First-principles data

Calculations on monoclinic Ga2O3 (octahedrally coordinated Ga site) with PBEsol yield an on-site force constant of Ga along the softest direction of 12.6 eV/Å², a middle eigenvalue of the on-site force-constant matrix of Ga of 16.7 eV/Å² and a largest eigenvalue of the on-site force-constant matrix of Ga of 18.4 eV/Å².
With PBEsol, we obtain for the Ga_Al defect in α-Al2O3 (charge-neutral) an on-site force constant of Ga along the softest direction of 16.9 eV/Å², a middle eigenvalue of the on-site force-constant matrix of Ga of 22.0 eV/Å² and a largest eigenvalue of the on-site force-constant matrix of Ga of 22.0 eV/Å².
With HSE06, we obtain for the Ga_Ge defect in diamond-cubic Ge (charge state -1) an onsite force constant Φ_ii of the gallium atom along any direction of 10.5 eV/Å².
With HSE06, we obtain for Ga on B's site in cubic BAs (space group F-43m) (neutral) an onsite force constant Φ_ii of the gallium atom along any direction of 17.9 eV/Å².